Calculated properties

Si64Se [P-43m] | DFT-r2SCAN | average atomic basin volume of silicon from Bader analysis 20.2 Å³ | average atomic basin volume of selenium from Bader analysis 19.8 Å³
ordered ZnTe0.25Se0.75 [R3m] | r2SCAN + spin-orbit coupling | valence-band spin splitting 0.00 meV | magnitude of the conduction-band spin splitting 0.00 meV | spin-splitting parameter α of the conduction band 0.08 eV Å
PuFr2F6 [P-3m1] | DFT-r2SCAN | magnitude of the spin contribution to the plutonium magnetic moment in the presence of SOC 3.34 Bohr magnetons | total spin magnetic moment with spin-orbit coupling 3.83 μB per formula unit
In2Mg2Ca3 [Immm] | DFT-r2SCAN | D(EF) 0.41 per eV per atom
Ni3Co2La [Pmma] | DFT-r2SCAN | D(EF) 0.62 per eV per atom
Al4Au2La3 [C2/m] | DFT-r2SCAN | C_abs/V of a small sphere in water (400–700 nm) 21 μm²/μm³ | C_abs/V of a small sphere in water (700–1350 nm) 5.8 μm²/μm³
Mg2AgZn3 [Fmmm] | DFT-r2SCAN | ε2 at 3 eV excluding the intraband (Drude) term 8.6 | ε2 at 5 eV excluding the intraband (Drude) term 1.6
Al2Ca3N4 [C2/c] | r2SCAN shifted to the HSE06 gap | long-wavelength refractive index 2.17 | optical dielectric constant 4.69 | refractive index at a wavelength of 589 nm 2.24 | birefringence in the long-wavelength limit 0.040 | birefringence at 589 nm 0.046 | Abbe's number 22